Simulation summary

At the DFT-PBEsol level, randomly placed Si vacancies in Pd2Si (P-62m) (3.2 per 100 lattice sites, or 10% of the Si sites) (remark: part may come from the host's own distortion; many defects may have changed form on relaxing) shows a root-mean-square displacement of atoms from their ideal lattice positions of 0.23 angstrom and a largest principal strain against the perfect crystal at equal volume (in any cell, uncertain by up to 2 points) of 1.8 %.